Relaxed structures from a DFT study of interstitial O near the interface of SiO2 on the polar faces of GaN

They can include metastable forms and reference structures, such as a clean host or a free molecule. Learned potentials proposed many of the starting structures, and made any amorphous part.

A periodic cell (Ga79H6N75O74Si33), relaxed in r2SCAN:
267
Lattice="11.4786 0 0 -0.4415 11.4701 0 0.483 -0.349 25.1699" pbc="T T T"
N 2.308 8.847 0.426
N 8.462 7.2 0.502
N 4.599 11.113 0.596
N 9.386 4.181 0.691
N 6.255 4.88 0.736
N 3.229 5.731 0.707
N 0.123 6.478 0.707
N 5.415 8.01 0.677
N 1.894 0.461 0.839
N 1.016 3.467 0.839
N 10.714 9.56 0.818
N 7.726 10.354 0.841
N 10.32 1.188 0.899
N 7.203 1.924 0.889
N 4.117 2.721 0.958
Ga 10.258 7.732 1.245
Ga 4.077 9.346 1.208
Ga 3.725 0.881 1.342
Ga 8.02 5.43 1.261
Ga 1.886 7.06 1.255
Ga 7.202 8.546 1.318
Ga 1.035 10.087 1.307
Ga 6.763 0.113 1.379
Ga 8.983 2.43 1.43
Ga 2.77 3.994 1.428
Ga 11.128 4.737 1.353
Ga 5.004 6.201 1.364
Ga 0.57 1.702 1.492
Ga 5.887 3.185 1.517
Ga 9.46 10.887 1.486
N 8.066 5.487 3.25
N 1.905 7.038 3.238
N 10.256 7.766 3.234
N 4.1 9.31 3.209
N 6.761 0.115 3.338
N 3.689 0.884 3.323
N 11.153 4.715 3.311
N 4.995 6.248 3.306
N 7.197 8.528 3.272
N 1.03 10.062 3.27
N 0.591 1.671 3.412
N 8.959 2.431 3.382
N 5.878 3.185 3.43
N 2.775 3.971 3.36
N 9.425 10.838 3.41
Ga 3.224 5.764 3.94
Ga 0.128 6.514 3.893
Ga 8.513 7.251 3.929
Ga 5.421 8.041 3.915
Ga 2.358 8.806 3.917
Ga 10.749 9.53 3.934
Ga 4.553 11.07 3.95
Ga 1.921 0.369 3.952
Ga 10.296 1.162 4.016
Ga 7.199 1.893 4.004
Ga 4.094 2.673 3.992
Ga 1.008 3.468 3.988
Ga 9.382 4.232 3.958
Ga 6.324 4.989 3.977
Ga 7.642 10.306 3.963
N 1.911 0.367 5.905
N 7.188 1.901 5.941
N 4.096 2.682 5.942
N 1.01 3.449 5.92
N 9.381 4.229 5.91
N 6.317 4.987 5.927
N 3.242 5.749 5.887
N 0.139 6.505 5.866
N 8.513 7.257 5.894
N 5.436 8.033 5.889
N 2.365 8.809 5.878
N 10.757 9.537 5.886
N 7.644 10.305 5.921
N 4.562 11.071 5.913
N 10.297 1.147 5.962
Ga 3.673 0.879 6.535
Ga 0.608 1.657 6.55
Ga 8.952 2.437 6.536
Ga 2.766 3.98 6.545
Ga 11.158 4.716 6.524
Ga 1.917 7.021 6.497
Ga 10.28 7.768 6.524
Ga 1.029 10.06 6.549
Ga 9.426 10.8 6.53
Ga 6.768 0.116 6.565
Ga 5.876 3.201 6.558
Ga 8.066 5.491 6.596
Ga 4.996 6.256 6.569
Ga 7.197 8.526 6.563
Ga 4.124 9.294 6.565
N 1.939 7.021 8.427
N 6.784 0.124 8.527
N 3.681 0.884 8.481
N 0.625 1.645 8.506
N 8.943 2.43 8.467
N 5.873 3.206 8.51
N 2.742 3.989 8.485
N 11.153 4.691 8.467
N 5.005 6.249 8.536
N 10.271 7.762 8.477
N 7.207 8.526 8.532
N 4.141 9.293 8.543
N 1.032 10.063 8.516
N 9.445 10.78 8.48
N 8.05 5.48 8.566
Ga 10.287 1.141 8.997
Ga 0.172 6.493 9.001
Ga 4.075 2.709 9.055
Ga 9.393 4.192 9.143
Ga 2.343 8.774 9.137
Ga 7.681 10.311 9.147
Ga 4.567 11.107 9.12
Ga 1.946 0.365 9.173
Ga 7.194 1.931 9.153
Ga 0.998 3.443 9.162
Ga 3.228 5.752 9.174
Ga 8.523 7.257 9.203
Ga 5.469 8.002 9.212
Ga 10.767 9.507 9.171
Ga 6.279 4.963 9.251
N 10.263 1.136 10.881
N 4.025 2.747 10.94
N 0.231 6.486 10.869
N 7.176 1.94 11.12
N 9.38 4.165 11.09
N 3.235 5.75 11.095
N 2.362 8.789 11.082
N 7.735 10.33 11.098
N 4.569 11.124 11.113
N 2.003 0.382 11.177
N 0.928 3.417 11.18
N 8.513 7.239 11.19
N 5.484 8.029 11.24
N 10.796 9.438 11.189
N 6.229 4.939 11.271
Ga 4.115 9.318 11.479
Ga 0.515 1.554 11.595
Ga 11.124 4.816 11.623
Ga 9.533 10.845 11.599
Ga 6.821 0.134 11.701
Ga 3.776 1.028 11.699
Ga 8.987 2.366 11.704
Ga 10.359 7.566 11.659
Ga 5.745 3.102 11.75
Ga 2.741 3.982 11.784
Ga 8.035 5.413 11.788
Ga 1.901 6.991 11.783
Ga 7.27 8.592 11.896
Ga 1.068 10.064 11.915
Ga 4.91 6.246 11.976
O 11.409 0.104 12.899
O 10.634 6.022 13.081
O 4.885 2.074 13.227
H 2.723 3.918 13.309
H 1.69 6.9 13.289
O 9.278 1.904 13.445
O 6.729 -0.068 13.463
O 8.198 5.243 13.58
O 1.504 9.719 13.629
O 7.4 8.979 13.681
O 4.734 6.343 13.802
O 11.406 0.458 14.302
Si 9.597 5.599 14.28
Si 7.076 10.388 14.426
Si 9.844 0.977 14.621
Si 4.922 2.443 14.836
O 6.02 3.656 14.941
O 3.111 8.056 14.945
Si 2.366 9.489 14.948
O 8.494 11.122 14.851
O 3.537 10.629 14.964
O 10.143 4.339 15.106
Si 3.857 6.638 15.132
O 3.453 2.905 15.343
O 2.729 5.455 15.328
O 9.548 6.891 15.26
O 6.077 10.253 15.707
O 5.396 1.208 15.754
O 0.909 3.441 15.846
O 10.21 1.825 15.939
Si 2.434 3.997 15.978
O 7.298 5.899 16.028
Si 4.713 11.087 15.986
Si 10.803 3.325 16.171
Si 6.737 4.363 16.217
O 1.49 9.604 16.29
Si 8.458 6.99 16.444
O 4.7 6.765 16.551
O 8.147 8.571 16.682
O 7.89 3.389 16.784
O 10.461 9.923 16.882
O 5.599 4.48 17.37
Si 0.463 9.624 17.508
Si 8.982 9.701 17.514
O 4.221 10.814 17.5
O 2.655 4.122 17.551
O 10.3 3.615 17.7
O 8.083 11.035 17.714
Si 5.21 5.973 17.89
O 9.038 6.486 17.872
Si 8.752 3.316 18.169
O 0.486 8.186 18.281
O 0.902 10.808 18.545
O 6.529 6.537 18.696
O 8.535 1.892 18.888
Si 4.854 -0.149 19.027
Si 7.984 0.379 19.028
Si 2.718 4.887 18.954
O 4.021 5.857 18.973
O 9.332 9.236 19.034
Si 8.05 6.058 19.092
O 6.392 0.317 19.168
O 8.202 4.445 19.203
O 1.416 5.818 19.195
O 3.96 1.187 19.265
Si 0.955 7.323 19.575
O 2.868 3.683 20.003
O 3.999 10.075 20.006
Si 1.18 -0.119 20.072
O 2.235 8.071 20.219
O 1.632 1.418 20.3
Si 3.11 2.119 20.297
Si 9.407 10.151 20.379
O 8.127 11.131 20.369
O 8.538 6.734 20.465
O 10.674 11.145 20.484
O 11.195 7.168 20.63
Si 2.847 9.389 20.933
O 1.657 10.477 21.071
Si 9.748 7.417 21.298
O 9.483 9.005 21.503
O 3.969 2.191 21.663
O 5.359 0.032 22.322
O 3.242 8.925 22.448
Si 4.841 1.469 22.796
O 9.661 6.765 22.807
O 5.728 8.951 23.395
O 4.929 4.464 23.493
O 11.065 4.588 23.526
O 1.128 7.638 23.495
O 6.057 2.229 23.566
O 9.787 2.22 23.607
O 8.372 4.411 23.622
O 2.333 5.03 23.552
O 6.976 6.552 23.644
O 1.128 1.179 23.72
O 7.796 -0.255 23.796
O 4.278 6.903 23.79
O 8.311 8.627 23.833
Si 2.297 8.691 23.766
O 9.92 10.642 23.825
Ga 5.608 10.692 23.769
O 3.707 1.024 23.939
Ga 0.769 5.89 23.915
Si 8.53 7.04 23.932
O 1.647 10.189 23.869
Si 9.799 3.761 24.035
Ga 6.613 3.998 23.955
Ga 10.863 0.885 24.095
Si 3.784 5.372 24.079
Si 5.738 7.551 24.076
Si 2.319 0.27 24.248
Si 8.451 10.161 24.24
H 7.657 1.543 25.033
H 1.51 3.064 24.986
H 11.141 9.333 24.972
H 4.681 2.396 25.113

A periodic cell (Ga79H6N75O74Si33), relaxed in r2SCAN:
267
Lattice="11.4786 0 0 -0.4415 11.4701 0 0.483 -0.349 25.1699" pbc="T T T"
N 2.294 8.872 0.438
N 8.453 7.224 0.518
N 4.593 11.137 0.601
N 9.379 4.202 0.703
N 6.247 4.903 0.743
N 3.221 5.755 0.714
N 0.112 6.497 0.72
N 5.407 8.037 0.685
N 10.704 9.582 0.831
N 7.721 10.378 0.843
N 1.881 0.48 0.858
N 10.314 1.207 0.91
N 7.199 1.946 0.895
N 1.008 3.489 0.855
N 4.11 2.745 0.968
Ga 4.069 9.372 1.215
Ga 3.716 0.904 1.348
Ga 8.013 5.451 1.272
Ga 1.877 7.082 1.263
Ga 10.251 7.755 1.261
Ga 7.196 8.572 1.328
Ga 1.022 10.109 1.328
Ga 6.758 0.135 1.385
Ga 8.978 2.451 1.442
Ga 2.762 4.019 1.438
Ga 11.12 4.758 1.37
Ga 4.997 6.225 1.369
Ga 0.561 1.725 1.51
Ga 5.883 3.207 1.523
Ga 9.453 10.909 1.5
N 1.903 7.065 3.243
N 4.097 9.336 3.214
N 6.762 0.139 3.345
N 3.682 0.91 3.331
N 11.152 4.741 3.329
N 8.067 5.51 3.261
N 4.994 6.272 3.309
N 10.258 7.795 3.25
N 7.199 8.554 3.278
N 1.024 10.088 3.285
N 0.586 1.697 3.429
N 8.961 2.453 3.393
N 5.88 3.208 3.435
N 2.771 3.998 3.371
N 9.425 10.864 3.423
Ga 3.223 5.794 3.945
Ga 0.13 6.543 3.907
Ga 8.514 7.276 3.939
Ga 5.422 8.067 3.916
Ga 2.354 8.833 3.925
Ga 1.915 0.394 3.968
Ga 10.294 1.186 4.038
Ga 7.202 1.918 4.014
Ga 4.095 2.701 3.993
Ga 1.007 3.492 4.005
Ga 9.381 4.253 3.974
Ga 6.323 5.013 3.983
Ga 10.747 9.559 3.959
Ga 7.645 10.331 3.974
Ga 4.552 11.098 3.953
N 1.9 0.393 5.923
N 4.103 2.715 5.94
N 1.015 3.474 5.941
N 9.387 4.246 5.929
N 6.323 5.011 5.93
N 3.245 5.787 5.89
N 0.15 6.54 5.879
N 8.523 7.284 5.902
N 5.446 8.06 5.882
N 2.364 8.841 5.88
N 10.762 9.573 5.915
N 7.657 10.331 5.928
N 4.562 11.105 5.915
N 10.3 1.173 5.987
N 7.2 1.928 5.951
Ga 3.664 0.916 6.526
Ga 2.78 4.016 6.54
Ga 11.164 4.755 6.528
Ga 1.928 7.062 6.519
Ga 10.288 7.801 6.539
Ga 6.778 0.138 6.56
Ga 0.604 1.683 6.579
Ga 8.959 2.454 6.571
Ga 5.884 3.224 6.563
Ga 8.072 5.517 6.596
Ga 5.005 6.286 6.568
Ga 7.204 8.555 6.571
Ga 4.127 9.317 6.553
Ga 1.04 10.084 6.582
Ga 9.428 10.831 6.569
N 6.795 0.138 8.509
N 3.654 0.934 8.464
N 8.954 2.437 8.514
N 5.887 3.221 8.518
N 2.766 4.036 8.477
N 11.162 4.745 8.47
N 5.024 6.279 8.526
N 1.965 7.076 8.452
N 10.29 7.804 8.489
N 7.223 8.553 8.532
N 4.155 9.316 8.504
N 9.45 10.817 8.528
N 0.62 1.683 8.557
N 8.064 5.504 8.561
N 1.056 10.086 8.565
Ga 0.196 6.549 9.014
Ga 4.551 11.135 9.049
Ga 10.291 1.157 9.088
Ga 4.082 2.742 9.056
Ga 1.023 3.514 9.127
Ga 9.405 4.219 9.14
Ga 1.947 0.391 9.189
Ga 7.187 1.924 9.168
Ga 6.292 4.99 9.239
Ga 3.254 5.798 9.175
Ga 8.542 7.284 9.192
Ga 5.472 8.043 9.213
Ga 2.409 8.818 9.207
Ga 10.777 9.545 9.214
Ga 7.677 10.33 9.182
N 4.023 2.791 10.946
N 0.278 6.55 10.883
N 4.498 11.214 10.946
N 10.312 1.144 11.015
N 0.975 3.518 11.137
N 9.405 4.18 11.077
N 3.278 5.798 11.096
N 7.709 10.339 11.142
N 7.161 1.891 11.152
N 8.562 7.25 11.17
N 5.512 8.048 11.187
N 2.49 8.849 11.168
N 10.819 9.482 11.215
N 1.954 0.419 11.288
N 6.253 4.946 11.253
Ga 0.564 1.699 11.469
Ga 11.143 4.872 11.602
Ga 6.706 0.067 11.684
Ga 3.771 1.063 11.685
Ga 8.968 2.398 11.719
Ga 5.763 3.109 11.727
Ga 10.393 7.61 11.672
Ga 4.281 9.446 11.697
Ga 9.508 10.822 11.747
Ga 2.78 4.051 11.781
Ga 8.058 5.432 11.758
Ga 1.963 7.04 11.809
Ga 4.963 6.3 11.948
Ga 7.28 8.548 11.869
Ga 1.114 10.021 11.909
O 10.664 6.011 13.076
O 5.465 10.407 13.077
O 4.933 1.951 13.192
H 2.755 3.956 13.303
H 1.737 6.871 13.309
O 8.993 2.058 13.486
O 8.198 5.277 13.544
O 9.892 11.196 13.481
O 7.32 8.718 13.712
O 1.302 9.668 13.67
O 4.861 6.46 13.78
Si 9.609 5.56 14.244
Si 9.296 0.682 14.262
Si 6.538 10.004 14.284
O 7.906 -0.142 14.423
Si 4.948 2.362 14.796
O 6.066 3.555 14.865
O 3.206 8.152 14.886
O 10.091 4.233 15.013
Si 2.227 9.451 14.953
Si 4.001 6.753 15.119
O 3.196 10.759 15.07
O 3.509 2.907 15.298
O 2.936 5.531 15.336
O 9.607 6.822 15.261
O 11.084 1.72 15.469
O 5.656 9.952 15.637
O 5.382 1.091 15.697
O 1.012 3.742 15.672
O 9.807 1.049 15.801
Si 2.57 4.078 15.926
Si 10.976 3.299 15.973
O 7.361 5.79 15.998
Si 4.486 11.027 16.01
Si 6.76 4.273 16.151
O 1.377 9.342 16.307
Si 8.492 6.902 16.416
O 4.834 6.857 16.552
O 8.091 8.463 16.639
O 7.867 3.258 16.724
O 10.384 9.828 16.904
O 5.577 4.449 17.251
O 10.347 3.331 17.478
O 2.696 4.082 17.516
Si 0.383 9.537 17.534
Si 8.898 9.584 17.504
O 4.103 10.812 17.552
O 7.944 10.883 17.668
Si 5.275 5.941 17.843
O 9.107 6.428 17.839
Si 8.813 3.151 18.039
O 0.401 8.162 18.405
O 0.874 10.776 18.486
O 6.616 6.384 18.686
O 8.572 1.756 18.804
Si 2.753 4.858 18.916
O 4.068 5.815 18.912
Si 7.944 0.28 18.986
O 9.227 9.118 19.023
Si 4.813 -0.164 19.069
O 8.367 4.315 19.092
Si 8.151 5.925 19.053
O 6.354 0.296 19.158
O 1.453 5.794 19.156
O 3.939 1.176 19.317
Si 0.969 7.266 19.627
Si 1.137 -0.168 20.022
O 2.844 3.659 19.979
O 3.986 10.056 20.047
O 2.263 8.009 20.249
O 1.583 1.373 20.281
Si 3.053 2.099 20.318
Si 9.364 10.056 20.346
O 8.082 11.037 20.333
O 8.622 6.574 20.449
O 10.627 11.062 20.402
O 11.25 7.055 20.718
Si 2.822 9.36 20.948
O 1.601 10.419 21.027
Si 9.772 7.324 21.311
O 9.487 8.915 21.472
O 3.878 2.189 21.704
O 5.343 0.058 22.321
O 3.215 8.944 22.475
Si 4.807 1.486 22.808
O 9.648 6.739 22.84
O 5.725 8.975 23.398
O 4.92 4.493 23.495
O 11.063 4.589 23.54
O 1.101 7.66 23.522
O 9.774 2.232 23.622
O 6.025 2.253 23.566
O 8.359 4.413 23.632
O 2.324 5.06 23.557
O 1.123 1.209 23.735
O 6.969 6.576 23.658
O 7.788 -0.235 23.797
O 4.271 6.929 23.801
O 8.32 8.649 23.829
Si 2.268 8.714 23.79
Ga 5.599 10.718 23.768
O 9.913 10.664 23.819
Ga 0.753 5.905 23.927
O 1.616 10.212 23.88
O 3.704 1.02 23.971
Si 9.789 3.773 24.047
Ga 6.598 4.016 23.963
Si 8.521 7.063 23.951
Ga 10.858 0.904 24.106
Si 3.774 5.399 24.086
Si 5.731 7.577 24.084
Si 8.447 10.184 24.242
Si 2.303 0.287 24.27
H 7.66 1.565 25.039
H 1.497 3.084 25.001
H 11.134 9.353 24.984
H 4.677 2.42 25.123

A periodic cell (Ga79H6N75O74Si33), relaxed in r2SCAN:
267
Lattice="11.4786 0 0 -0.4415 11.4701 0 0.483 -0.349 25.1699" pbc="T T T"
N 2.306 8.843 0.43
N 8.46 7.196 0.505
N 4.593 11.109 0.607
N 9.381 4.178 0.699
N 6.248 4.874 0.744
N 3.221 5.727 0.719
N 0.118 6.478 0.715
N 5.41 8.003 0.689
N 1.892 0.46 0.836
N 1.009 3.465 0.848
N 10.711 9.56 0.823
N 7.72 10.349 0.845
N 10.314 1.184 0.907
N 7.196 1.92 0.898
N 4.108 2.716 0.964
Ga 4.072 9.341 1.221
Ga 8.013 5.427 1.267
Ga 1.881 7.059 1.266
Ga 10.253 7.732 1.254
Ga 7.197 8.541 1.325
Ga 1.032 10.086 1.312
Ga 6.758 0.108 1.391
Ga 3.717 0.877 1.357
Ga 8.976 2.428 1.438
Ga 2.761 3.99 1.441
Ga 11.122 4.736 1.362
Ga 4.996 6.195 1.376
Ga 0.565 1.698 1.498
Ga 5.877 3.18 1.525
Ga 9.454 10.884 1.496
N 1.895 7.041 3.25
N 10.247 7.769 3.243
N 4.087 9.311 3.221
N 6.747 0.114 3.348
N 3.674 0.883 3.334
N 11.143 4.717 3.32
N 8.054 5.489 3.256
N 4.981 6.249 3.316
N 7.184 8.529 3.278
N 1.019 10.065 3.277
N 0.581 1.67 3.419
N 8.947 2.432 3.39
N 5.863 3.184 3.439
N 2.763 3.971 3.373
N 9.414 10.839 3.418
Ga 0.117 6.517 3.906
Ga 8.501 7.254 3.936
Ga 5.408 8.044 3.926
Ga 2.344 8.81 3.933
Ga 10.74 9.534 3.947
Ga 1.908 0.369 3.971
Ga 10.286 1.165 4.025
Ga 7.186 1.894 4.013
Ga 4.079 2.671 4.008
Ga 0.995 3.467 4
Ga 9.371 4.235 3.965
Ga 6.311 4.99 3.983
Ga 3.211 5.765 3.954
Ga 7.63 10.308 3.973
Ga 4.539 11.071 3.966
N 1.89 0.368 5.926
N 7.169 1.906 5.949
N 0.992 3.45 5.931
N 9.366 4.237 5.916
N 6.298 4.992 5.931
N 3.222 5.753 5.901
N 0.123 6.513 5.878
N 8.496 7.267 5.898
N 5.416 8.043 5.899
N 2.346 8.818 5.896
N 10.743 9.547 5.901
N 7.626 10.313 5.928
N 4.538 11.077 5.93
N 10.283 1.156 5.97
N 4.072 2.679 5.958
Ga 8.935 2.444 6.54
Ga 11.144 4.722 6.535
Ga 1.901 7.031 6.514
Ga 10.262 7.778 6.534
Ga 9.407 10.811 6.54
Ga 6.746 0.12 6.574
Ga 3.647 0.878 6.569
Ga 0.591 1.66 6.574
Ga 5.851 3.206 6.563
Ga 2.745 3.982 6.56
Ga 8.047 5.5 6.595
Ga 4.979 6.263 6.576
Ga 7.179 8.535 6.572
Ga 4.104 9.301 6.587
Ga 1.012 10.067 6.584
N 1.923 7.037 8.446
N 6.753 0.13 8.532
N 3.639 0.878 8.522
N 0.605 1.65 8.532
N 8.919 2.444 8.467
N 5.836 3.215 8.511
N 2.715 3.991 8.5
N 11.139 4.704 8.478
N 4.985 6.264 8.539
N 10.25 7.78 8.485
N 7.185 8.542 8.537
N 9.42 10.802 8.486
N 8.024 5.497 8.56
N 4.114 9.304 8.567
N 1.009 10.07 8.563
Ga 10.263 1.16 9.019
Ga 0.15 6.511 9.007
Ga 7.164 1.941 9.138
Ga 4.042 2.706 9.075
Ga 9.369 4.212 9.132
Ga 1.903 0.373 9.248
Ga 0.972 3.445 9.194
Ga 6.255 4.973 9.245
Ga 3.211 5.755 9.174
Ga 8.502 7.271 9.205
Ga 5.448 8.019 9.222
Ga 2.327 8.782 9.18
Ga 10.726 9.529 9.187
Ga 7.66 10.328 9.157
Ga 4.544 11.115 9.157
N 10.231 1.174 10.898
N 0.208 6.522 10.873
N 3.976 2.725 10.958
N 7.132 1.958 11.087
N 9.352 4.205 11.068
N 3.228 5.746 11.09
N 7.72 10.356 11.101
N 0.898 3.423 11.212
N 8.495 7.26 11.187
N 5.473 8.047 11.241
N 2.357 8.786 11.152
N 10.739 9.482 11.206
N 4.55 11.134 11.155
N 1.928 0.364 11.298
N 6.203 4.946 11.263
Ga 4.115 9.333 11.545
Ga 11.099 4.837 11.612
Ga 9.517 10.903 11.632
Ga 6.808 0.161 11.712
Ga 0.446 1.57 11.736
Ga 8.93 2.416 11.673
Ga 5.71 3.104 11.723
Ga 10.335 7.593 11.686
Ga 3.735 1.012 11.776
Ga 2.717 3.984 11.792
Ga 8.008 5.437 11.775
Ga 1.884 6.959 11.796
Ga 7.261 8.615 11.889
Ga 1.016 10.001 11.928
Ga 4.9 6.264 11.959
O 10.615 6.03 13.066
O 11.174 0.477 13.185
O 4.874 2.031 13.215
H 2.742 3.933 13.317
H 1.688 6.727 13.285
O 9.09 2.066 13.443
O 6.907 0.042 13.481
O 8.165 5.296 13.568
O 7.411 8.998 13.673
O 0.887 9.378 13.652
O 4.756 6.453 13.782
Si 9.992 0.994 14.233
O 2.998 10.593 14.225
Si 9.583 5.591 14.255
Si 7.269 10.454 14.377
O 8.769 11.087 14.623
O 4.331 10.239 14.714
Si 4.931 2.438 14.806
Si 2.021 9.325 14.783
O 6.03 3.65 14.875
O 2.938 8.013 14.877
O 10.106 4.291 15.033
Si 3.865 6.7 15.105
O 3.476 2.9 15.333
O 2.822 5.465 15.328
O 9.592 6.869 15.256
O 10.611 1.714 15.538
O 5.373 1.207 15.745
O 0.956 3.552 15.729
O 6.455 10.442 15.798
Si 10.873 3.25 15.993
Si 2.483 4.02 15.95
O 7.342 5.883 16.02
Si 4.99 11.087 15.986
Si 6.745 4.356 16.156
O 1.525 9.656 16.27
Si 8.505 6.974 16.435
O 4.73 6.875 16.513
O 7.856 3.335 16.731
O 8.194 8.55 16.693
O 10.516 9.869 16.865
O 5.571 4.516 17.267
O 4.319 10.764 17.419
O 10.308 3.392 17.524
O 2.638 4.105 17.533
Si 0.508 9.596 17.508
Si 9.047 9.668 17.517
O 8.206 11.034 17.721
Si 5.235 6.012 17.822
O 9.101 6.471 17.856
Si 8.77 3.249 18.079
O 0.56 8.145 18.253
O 0.941 10.772 18.548
O 6.574 6.501 18.65
O 8.524 1.87 18.869
Si 2.762 4.875 18.927
O 4.04 5.879 18.897
Si 4.899 -0.208 18.972
Si 8.037 0.341 19.019
O 9.404 9.211 19.038
O 6.444 0.228 19.127
O 8.288 4.409 19.115
Si 8.097 6.021 19.053
O 4.013 1.135 19.21
O 1.455 5.785 19.225
Si 0.985 7.295 19.577
O 2.977 3.662 19.955
O 4.026 10.025 19.953
Si 1.228 -0.128 20.066
O 1.684 1.415 20.245
Si 3.177 2.089 20.243
O 2.245 8.06 20.234
O 8.561 6.687 20.442
Si 9.459 10.13 20.384
O 8.178 11.112 20.368
O 10.729 11.122 20.497
O 11.206 7.148 20.61
Si 2.883 9.375 20.928
O 1.724 10.496 21.069
Si 9.758 7.386 21.286
O 9.502 8.975 21.5
O 4.02 2.151 21.615
O 5.355 -0.001 22.335
O 3.262 8.912 22.447
Si 4.854 1.45 22.788
O 9.654 6.746 22.798
O 5.734 8.94 23.41
O 4.919 4.441 23.512
O 11.061 4.589 23.537
O 1.138 7.634 23.493
O 6.068 2.214 23.555
O 9.787 2.219 23.612
O 8.368 4.403 23.63
O 2.329 5.022 23.561
O 1.122 1.171 23.719
O 6.976 6.545 23.651
O 7.793 -0.262 23.802
O 4.28 6.888 23.796
O 8.323 8.621 23.83
Si 2.308 8.687 23.764
O 9.917 10.639 23.826
Ga 5.607 10.679 23.79
O 3.699 1.042 23.924
Ga 0.769 5.889 23.925
Si 8.532 7.034 23.932
O 1.667 10.189 23.86
Si 9.796 3.758 24.044
Ga 6.609 3.983 23.963
Ga 10.859 0.881 24.104
Si 3.779 5.361 24.092
Si 5.738 7.539 24.088
Si 2.322 0.271 24.244
Si 8.45 10.155 24.244
H 7.649 1.537 25.041
H 1.504 3.064 24.994
H 11.136 9.332 24.976
H 4.661 2.388 25.118
